Simulation summary

With TPSS, we obtain for HfTiSe4 (Cmmm) (remark: doubtful: it includes the strain energy of another functional's geometry) a ΔH_f of -1.11 eV/atom.
Calculations on γ-MgH2 (initial structure: Pbcn) with DFT-r2SCAN yield a ΔH_f of -0.26 eV/atom. In experiments on MgH2 (P42/mnm), the formation enthalpy is -75.3 kJ/mol (298.15 K).
With AM05, we obtain for Ta2Nb2CN3 (No. 12) (remark: doubtful: it includes the strain energy of another functional's geometry) a ΔH_f of -1.08 eV/atom.
With PBE+D3(BJ), we obtain for AlB3As4 (No. 44) a ΔH_f of 0.56 eV/atom.